crystal & space group & system & functional & remark & result \\
\hline
Rb3TaS2Se2 & Fmm2 & As substituting for S, 25% As & AM05 & - & net spin moment of the cell 1 μB; largest spin moment on one atom 0.292 μB \\
Ir$_{3}$InAl$_{2}$(1 1 0) slab & P4/mmm, No. 123 & slab thickness = 4.2 Å & WC & - & density of states within about 0.2 eV of the Fermi level 0.830 states/eV per atom \\
Ta2MoPd & P4/mmm & V substituting for Mo, 1 in 8 & PBEsol & - & density of states within about 0.4 eV of the Fermi level 0.828 states/eV per atom \\
CaAg$_{2}$Se$_{2}$(11$\bar{2}$0) slab & P$\bar{3}$m1, No. 164 & slab thickness = 4.3 Å & PET-OMat-S (machine-learned potential) & - & surface energy 0.36 J/m2 \\
InGa4As2Sb3 & I-4m2 & Sn substituting for Sb (next to 4 Ga), 1 in 15 & LDA & - & computed gap between filled and empty levels 0.000 eV \\
Ba$_{3}$ReO$_{6}$ & I4/m, No. 87 & - & PBEsol & - & volume 16.3 Å³/atom \\
YAl$_{4}$Sn & F$\bar{4}$3m, No. 216 & Y$_\text{Sn}$ (q = 0), supercell size: 48 atoms & r²SCAN & - & mean outward shift of the defect site's first shell of neighbours 0.007 Å; largest shift of a host atom 0.080 Å \\
TaPd$_{2}$(0 0 1) slab & I4/mmm, No. 139 & slab thickness = 12.5 Å & optB88-vdW & - & surface energy 2.18 J/m2 \\
double perovskite MgLa$_{2}$PtO$_{6}$(0 1 0) slab & - & slab thickness = 8.5 Å & r2SCAN+D3(BJ)-ATM & - & ionization potential 5.37 eV \\
Ta2NbW3 & Cmmm & (010) surface, 20.4 Å film & HSE12 & doubtful: it includes the strain energy of another functional's geometry & surface energy 3.21 J/m2 \\
U$_{2}$Ir$_{2}$In & P4/mbm, No. 127 & - & r²SCAN & - & density of states within about 0.4 eV of the Fermi level 1.292 states/eV per atom; spin polarisation near the Fermi level 48.11 %; largest spin moment on one atom 1.801 μB \\
Ga$_{5}$P$_{4}$Sb & I$\bar{4}$, No. 82 & - & r²SCAN & - & volume 21.7 Å³/atom \\